Ru2O5 (C2/c) was studied in r²SCAN, where its noncollinear stabilization energy relative to the most stable collinear configuration equals 0.0 meV per magnetic atom, its energy lowering due to spin noncollinearity with the structure frozen equals 0.0 meV per magnetic atom, its noncoplanar stabilization energy relative to the most stable coplanar or collinear spin configuration equals 0.0 meV per magnetic atom, its energy gain ΔE of the lowest spin order identified, collinear or noncollinear, vs. the candidate's own order equals 0.0 meV per magnetic atom, its m_net per magnetic atom (spins free to rotate) equals 0.00 μB and its magnetization allowing for noncollinear spins equals 0.00 T.